coincidence interface of Si-terminated CoSi2(111) with Si-terminated 3C-SiC(111), 9:13 supercell match, relative rotation 13.9°, with the strain (1.5% and 1.5%) applied to SiC
functional: RPBE
remark: the same calculation in r2SCAN missed its lab check; an idealized interface; its electronic or magnetic state is unsure
thermodynamic work of adhesion: 2.56 J/m2

CNH* → NH* + C* on Cu(111)
functional: rev-vdW-DF2
remark: not checked against measurements
ΔE_rxn (species adsorbed separately): 1.90 eV

alpha-quartz SiO2 (P3221), F on O's site, net spin 1 μB at charge 0 and 0 μB at charge -1, in a metastable form at charge 0
functional: hybrid DFT (HSE06)
remark: one charge is never the lowest (negative U); it has rearranged away from the named sites; such energies were too low in their lab check
Eem for electron capture at q = 0 (vertical, if radiative): 0.13 eV
vertical defect-to-conduction-band transition energy, initial charge -1: 5.92 eV
vertical emission energy for radiative hole capture at charge state -1: 1.90 eV
E_abs for hole photoemission to the valence band from q = 0 (vertical): 7.69 eV

alpha-Al2O3 (R-3c), fluorine-carbon pair (F_O–C_Al), charge +2, C1 symmetry, local vibrational mode: the 3rd highest of 3, mostly of atoms other than the defect's C and F
functional: DFT (r2SCAN)
mode kinetic energy fraction on O at 1.30 Å from the defect C atom (higher value of 2 such neighbors): 0.34
mode kinetic energy fraction on O at 1.30 Å from the defect C atom (lower value of 2 such neighbors): 0.33
squared amplitude of the normalised mass-weighted eigenvector on one O atom at a distance of 1.29 Å from the defect C: 0.32